thermal ALD of Co on Co(0001) from Co(acac)2, then AlH3(N(CH3)3), doses: 10 Pa for 2 s then 100 Pa for 10 s, with 5 s purges, acac: acetylacetonate; a mean-field microkinetic model on optB88-vdW//rev-vdW-DF2 (worse than guessing on published processes) (remark: this model missed its lab check; the model has no sink for the precursor's carbon, so any that stays limits growth; saturation is unsure, as dense layers rebuild the surface; the cycles deposit an excess of the co-reactant's metal, off the film's composition, with solid C favoured; the co-reactant alone keeps depositing its own metal); net Co growth per cycle (400 °C) 1.0 atoms/nm²